Simulation summary

Crystal, Space group, System, Theory, Remark, Result
wurtzite aluminium nitride, "P63mc, hexagonal", "zinc replacing aluminum (Zn_Al), direction-averaged, q = -1, n_def = 1e20 cm⁻³, carrier-phonon scattering not included", HSE06 (partly with r2SCAN force constants) + T-matrix and Boltzmann transport, the same calculation in r2SCAN missed its lab check on dopants that give free carriers; the defect's scattering is probably a little low, lattice thermal conductivity at room temperature with defect scattering from force-constant changes only 250 W/(m·K)
reaction Ru(cymene)(tmm)* → Ru(CH2C(CH)CH2)(cymene)* + H* on Ru(0001), -, "cymene: p-cymene, tmm: trimethylenemethane", rev-vdW-DF2, "this method missed its lab check; the path may rise further; only an estimate, as no saddle converged", "activation barrier relative to the adsorbed reactant 0.55 eV; transition-state level on the energy profile, with the gas-phase reactant as zero -1.25 eV"
Si(110) surface with each outermost Si atom capped by one H atom, -, "C atom (in C5H9O2; bonded to H, O and 2 C) of reacted acetylacetone (enol) (turned into C5H9O2 (with H from the slab, on Si)), adsorbed at a surface density of 0.80 × 10¹⁴ per cm²", HSE06 ΔSCF on r2SCAN+rVV10 geometries, other products may be lower, C 1s XPS peak position on a binding-energy scale zeroed at the adsorbate-free surface's vacuum level and calibrated with one measured line 291.19 eV
H-terminated GaN(0001), -, "reaction AlCl3(g) + H* → AlCl2* + HCl(g) (exchange with a surface group; the molecule's Cl atom bonds to the surface group's H atom, and the rest of the molecule stays on the surface) at a surface Ga atom, 0.75 ML H coverage, 1.05 nm² surface cell", ωB97M-V//r2SCAN+rVV10, not checked against measurements, "barrier height with respect to an intermediate 1.56 eV; transition-state energy relative to the separated reactants -0.45 eV; reverse barrier from an intermediate 1.11 eV; E_a,overall incl. desorption (largest energy increase from any state to a later one) 2.03 eV"